Li₂NbSe₂ (lithium niobium selenide) [P4̄m2, tetragonal] / WC / lowest optical phonon at the zone centre (negative if imaginary): 70.22 cm⁻¹
Ge₄SSe₃ [Pm, monoclinic] / rev-vdW-DF2 / mean distance from the Ge site to its 3 nearest neighbours: 2.567 Å
SrMgHfTiO₆ [F4̄3m, cubic], pressure: 4 GPa / DFT-PBEsol / volume: 12.1 Å³ per atom
AuInO₂ (gold indium oxide) [P6₃/mmc, hexagonal], [112̄0] axis strained uniaxially by -2.4% / DFT-PBEsol / volume: 14.5 Å³ per atom